Computed values

crystal & space group & system & method & remark & result \\
\hline
GeSiO4 & P63 & -1% biaxial strain in the (0001) plane & rigid-ion Morse (force field) & doubtful & strain-induced change in total energy 2.349 meV/atom; direction-averaged in-plane stress σ_ip (positive for tension) -1.560 GPa \\
WMo3Se8 & #25 & biaxial ε_∥ = -1.2%, (010) plane & GFN1-xTB (tight binding) & doubtful: it relaxed to a cell whose proportions differ from the given one's by over 8% & strain-induced change in total energy 3.005 meV/atom; direction-averaged in-plane stress σ_ip (positive for tension) -2.066 GPa \\
Ag2LiCl2Br & #156 & (0001) biaxial strain, ε_∥ = +3%, ε_⊥ = 0 & DFT-PBE & - & strain-induced change in total energy 8.288 meV/atom; direction-averaged in-plane stress σ_ip (positive for tension) 1.847 GPa \\
Pb4SSeTe2 & #25 & biaxial ε_∥ = +0.8%, (001) plane & GFN1-xTB (tight binding) & - & strain-induced change in total energy 1.589 meV/atom; direction-averaged in-plane stress σ_ip (positive for tension) 1.162 GPa \\
InGa2AlO6 & #8 & (100) biaxial strain, ε_∥ = +1.5%, ε_⊥ = 0 & DFT-PBE & - & strain-induced change in total energy 5.435 meV/atom; direction-averaged in-plane stress σ_ip (positive for tension) 5.219 GPa \\
Au2PbS3 & #9 & +0.5% [010] uniaxial strain & PET-OMat-S (machine-learned potential) & doubtful & strain-induced change in total energy 0.024 meV/atom; longitudinal stress in uniaxial tension (+) or compression (−) 0.044 GPa \\
CdZnGe4O10 & Amm2 & -2.4% biaxial strain in the (001) plane, other dimensions held & DFT (LDA) & doubtful: it relaxed to a cell whose proportions differ from the given one's by over 8% & strain-induced change in total energy 16.37 meV/atom; direction-averaged in-plane stress σ_ip (positive for tension) -10.52 GPa \\
51R-silicon carbide & #160 & biaxial ε_∥ = +1.6%, (0001) plane & PET-OMat-S (machine-learned potential) & - & strain-induced change in total energy 9.151 meV/atom; direction-averaged in-plane stress σ_ip (positive for tension) 8.461 GPa \\